First-principles data

| Compound | Symmetry | System | Functional | Result |
|---|---|---|---|---|
| ordered Zr0.5Ti0.5PdSi | R3m | +0.8% biaxial strain in the (11-20) plane | HSE06 hybrid DFT | lattice constant a 4.215 Å; lattice constant c 20.80 Å; density 6.400 g/cm³; mean distance to the nearest neighbour 2.531 Å; shortest distance from Si to its first shell of neighbours 2.495 Å; longest distance from Si to its first shell of neighbours 3.008 Å |
| IrIn2 | Fddd | +3% biaxial strain in the (001) plane | r2SCAN meta-GGA | lattice constant a 5.520 Å; lattice constant b 10.19 Å; lattice constant c 17.65 Å; density 11.29 g/cm³; mean distance to the nearest neighbour 2.762 Å; shortest distance from In to its first shell of neighbours 2.711 Å |
| NiGe | C2/m | +1.5% biaxial strain in the (001) plane | r2SCAN meta-GGA | lattice constant a 11.86 Å; lattice constant b 3.840 Å; lattice constant c 4.849 Å; density 8.075 g/cm³; mean distance to the nearest neighbour 2.410 Å; shortest distance from Ge to its first shell of neighbours 2.396 Å |
| La6HfSc2 | C2/m | - | DFT (PBEsol) | lattice constant a 11.58 Å; lattice constant b 10.35 Å; lattice constant c 4.923 Å; density 6.852 g/cm³; mean distance to the nearest neighbour 3.385 Å |